{"formula": "Hg₂SeTe", "sg": "#156", "case": "(11-20) facet, t_film = 8.9 Å", "xc": "PBEsol", "electron affinity χ [eV]": 4.41}
{"formula": "ScN", "case": "film, in (001) orientation,, approximately 11 Å thick, with In on the outermost Sc sites", "xc": "LDA", "electron affinity χ [eV]": 4.39}
{"formula": "TaVO5", "sg": "Pmn21", "case": "(100) surface, 5.6 Å film", "xc": "revPBE", "electron affinity χ [eV]": 4.49}
{"formula": "Zn₃SSeTe", "sg": "#156", "case": "(11-20) facet, t_film = 4.1 Å", "xc": "PBE", "electron affinity χ [eV]": 3.25}
{"formula": "Sc₂TaNbO₈", "sg": "#71", "case": "(001) facet, t_film = 3.4 Å", "xc": "RPBE", "electron affinity χ [eV]": 4.10}
{"formula": "ZnO", "case": "film, in (10-10) orientation,, approximately 11 Å thick, with Cd on the outermost Zn sites", "xc": "optB88-vdW", "electron affinity χ [eV]": 4.79}
{"formula": "MgBr₂", "case": "isolated sheet", "xc": "PBEsol", "electron affinity χ [eV]": 2.22}
{"formula": "HgTeWO₆", "sg": "#113", "case": "(100) facet, t_film = 8.0 Å", "xc": "HSE06@PBE", "electron affinity χ [eV]": 4.85}
{"formula": "Bi₃SbSe₆", "case": "isolated sheet", "xc": "HSE06@PBE", "remark": "doubtful", "electron affinity χ [eV]": 4.76}
{"formula": "AlSb", "sg": "F-43m", "case": "(110) surface, 8.7 Å film", "xc": "HSE06", "electron affinity χ [eV]": 3.98, "measured": "electron affinity 3.65 eV (single crystal, (110) face, photoelectric threshold minus gap)"}
{"formula": "GaAl₃As₃Bi", "sg": "#160", "case": "(11-20) facet, t_film = 10.3 Å", "xc": "LAK", "electron affinity χ [eV]": 4.02}
{"formula": "InAlPAs", "sg": "R3m", "case": "(11-20) surface, 8.2 Å film", "xc": "HSE06@PBE", "electron affinity χ [eV]": 3.80}
{"formula": "Ga₄SeS₃", "sg": "#8", "case": "isolated sheet, 1-layer slab", "xc": "PBE+D3(BJ)", "remark": "doubtful", "electron affinity χ [eV]": 3.95}
{"formula": "BiGaO₃", "sg": "#161", "case": "(11-20) facet, t_film = 11.0 Å", "xc": "PBEsol", "electron affinity χ [eV]": 4.12}
{"formula": "BiSbTe₃", "sg": "#160", "case": "isolated sheet, 1-layer slab", "xc": "PBE+D3(BJ)", "electron affinity χ [eV]": 4.22}
{"formula": "SnSi₂Ge₃", "sg": "#119", "case": "(100) facet, hydrogen-terminated film, 6.1 Å thick", "xc": "HSE06@PBE", "electron affinity χ [eV]": 3.11}